| Formula | Symmetry | Case | Functional | Remark | Result |
|---|---|---|---|---|---|
| orthorhombic Ag₂CuZn₃ | Cmmm | (010) surface, thickness t = 19.0 Å | HSE06 hybrid DFT | - | density of states within about 0.2 eV of the Fermi level 0.225 states/eV per atom |
| YPdGa2 | Cmcm | (010) surface, 15.0 Å film | vdW-DF3-opt1 | - | density of states within about 0.2 eV of the Fermi level 0.508 states/eV per atom |
| trigonal CaAu₂AgZn₂ | P3̄m1 | (112̄0) surface, thickness t = 8.9 Å | HSE06 hybrid DFT | doubtful | density of states within about 0.2 eV of the Fermi level 0.360 states/eV per atom |
| Zr2TiN | Immm | (010) surface, 8.1 Å film | r2SCAN meta-GGA | - | density of states within about 0.2 eV of the Fermi level 0.774 states/eV per atom |
| rhombohedral AgCu₃Al₃ | R3m | (112̄0) surface, thickness t = 6.9 Å | mBEEF | - | density of states within about 0.2 eV of the Fermi level 0.342 states/eV per atom |
| tetragonal Mn₂CoZn | P4mm | (110) surface, thickness t = 6.0 Å | GGA-PBEsol | - | density of states within about 0.2 eV of the Fermi level 0.995 states/eV per atom; spin polarisation near the Fermi level 37.73 %; largest spin moment on one atom 3.466 μB |
| trigonal dihafnium sulfide | P3̄m1 | - | r2SCAN+SOC | - | density of states within about 0.2 eV of the Fermi level 0.256 states/eV per atom; mean Fermi velocity 4.892 10⁵ m/s |
| cubic VCr | Fd3̄m | (111) surface, thickness t = 10.0 Å | HSE06 hybrid DFT | - | density of states within about 0.2 eV of the Fermi level 0.853 states/eV per atom |
| tetragonal Np₂Se₅ | P4₂/nmc | (001) surface, thickness t = 5.2 Å | GGA-PBEsol | - | density of states within about 0.2 eV of the Fermi level 2.418 states/eV per atom; spin polarisation near the Fermi level 95.03 % |
| tetragonal Y₅RhAu₄ | P4/mmm | (110) surface, thickness t = 9.9 Å | HSE06 hybrid DFT | doubtful | density of states within about 0.2 eV of the Fermi level 0.597 states/eV per atom |
| AuIn | - | (001)-oriented film, thickness ~13 Å, Pd replacing the outermost In atoms | r2SCAN meta-GGA | doubtful | density of states within about 0.2 eV of the Fermi level 0.310 states/eV per atom |
| monoclinic V₂Mo₅ | C2/m | (001) surface, thickness t = 13.6 Å | DFT-LDA | - | density of states within about 0.2 eV of the Fermi level 0.699 states/eV per atom |
| DyAgSn | P63mc | - | r2SCAN meta-GGA | doubtful | density of states within about 0.2 eV of the Fermi level 1.631 states/eV per atom |
| rhombohedral W₄C₃ | R3̄m | (112̄0) surface, thickness t = 4.5 Å | HSE06 hybrid DFT | - | density of states within about 0.2 eV of the Fermi level 0.402 states/eV per atom |
| monoclinic Cu₄Al | P2₁/m | (100) surface, thickness t = 8.4 Å | DFT-LDA | - | density of states within about 0.2 eV of the Fermi level 0.392 states/eV per atom |
| cubic IrSn₂ | Fm3̄m | - | optB86b-vdW | - | density of states within about 0.2 eV of the Fermi level 0.449 states/eV per atom; mean Fermi velocity 7.478 10⁵ m/s |
| monoclinic FePt₃Ga | C2/c | (010) surface, thickness t = 21.7 Å | GGA-PBEsol | - | density of states within about 0.2 eV of the Fermi level 0.676 states/eV per atom; spin polarisation near the Fermi level -37.31 %; largest spin moment on one atom 3.110 μB |
| orthorhombic Sr₂Ga₃ | Fdd2 | (100) surface, thickness t = 10.4 Å | SG4 | - | density of states within about 0.2 eV of the Fermi level 0.494 states/eV per atom |
| tetragonal Ti₅Mn₄Cu | P4/mmm | - | GGA-PBEsol | - | density of states within about 0.2 eV of the Fermi level 0.981 states/eV per atom; spin polarisation near the Fermi level -20.61 %; largest spin moment on one atom 0.776 μB |
| tungsten digermanide | - | (101)-oriented film, thickness ~12 Å, As replacing the outermost Ge atoms | r2SCAN meta-GGA | - | density of states within about 0.2 eV of the Fermi level 0.277 states/eV per atom |
| hexagonal Ti₃Co₂Cu₃ | P6̄2m | (101̄0) surface, thickness t = 11.2 Å | r2SCAN meta-GGA | - | density of states within about 0.2 eV of the Fermi level 0.829 states/eV per atom |
| CaYPt₂ | - | (110)-oriented film, thickness ≈ 10 Å, indices referred to the ordered cell, Sc substituted for the outermost Ca | HSE06 hybrid DFT | - | density of states within about 0.2 eV of the Fermi level 0.454 states/eV per atom |
| tetragonal Y₅AuTe₄ | I4/m | - | GGA-PBEsol | - | density of states within about 0.2 eV of the Fermi level 0.403 states/eV per atom |
| tetragonal Mg₂Sn₅ | P4/mbm | (100) surface, thickness t = 5.2 Å | r2SCAN meta-GGA | doubtful | density of states within about 0.2 eV of the Fermi level 0.488 states/eV per atom |